hybrid DFT (HSE06) gives CuMg2V2O8 in #14 a calculated minimum direct energy gap of 3.74 eV. Experimentally, MgO (Fm-3m) has a bulk modulus of 162.2 GPa (periclase, adiabatic, ultrasonic). r2SCAN+rVV10 gives MgO a compression modulus of 170 GPa. DFT (r2SCAN) gives Co2InGe in #225 a net spin moment of 0.42 Bohr magnetons per atom. r2SCAN linear response, Monte Carlo gives C14 TiZn2 in P63/mmc (transition: Curie) a Curie temperature from linear response of 386 K. DFT (r2SCAN) gives RbAlP in #164 a heat of formation of -0.42 eV per atom. DFT (r2SCAN) predicts that the (20-21) surface of ScPt2B in P6222 has a surface energy σ of 1.92 J/m2. diffusion Monte Carlo on cohesion (with LDA's fixed nodes) gives BeAl2SiN4 in #121 a cohesive energy E_coh from diffusion quantum Monte Carlo of 5.795 eV per atom. DFT (r2SCAN) gives Sr2Ti3O8 in #12 a heat of formation of -3.38 eV per atom. DFT (r2SCAN) predicts that V12FeGe3 in #47 has a density ρ of 7.03 g/cm³, an energy relative to competing phases of 7 meV atom⁻¹, an E_coh of 4.83 eV per atom and a N(E_F) of 0.99 per eV per atom. DFT (r2SCAN) gives LaNbGe3 in P63/mmc a net spin moment of 0.00 Bohr magnetons per atom. DFT (r2SCAN) gives Na3LaO3 in Pm-3m a heat of formation of -2.23 eV per atom. DFT (r2SCAN) predicts that the PdCu3Au4 (103) surface in #123 has a surface energy σ of 1.22 J/m2.